Computed values

1. N(CH3)3 adsorbed on the Rh(111) surface precovered with 9.9 × 10^14 AlCl/cm², slab area 1.01 × 10⁻¹⁴ cm² per cell: r2SCAN+rVV10//rev-vdW-DF2 (remark: the same calculation in rev-vdW-DF2 missed its lab check on clean surfaces; the slab's lower magnetic state isn't used; it binds differently on the clean surface) change in adsorbate binding energy from the clean surface (positive = weakened, negative = strengthened) 1.19 eV